DFT results

Q: What does r2SCAN+rVV10 give for Si2H6 adsorbed on α-cristobalite SiO2(101) with 4.9 single silanols per nm² (coverage 0.61 per nm², intact)?
A: The shortest nonbonded distance from adsorbate Si to surface O is 3.40 Å, the largest change in Si-H bond length on adsorption is -0.003 Å and the largest change in Si-Si bond length on adsorption is 0.002 Å.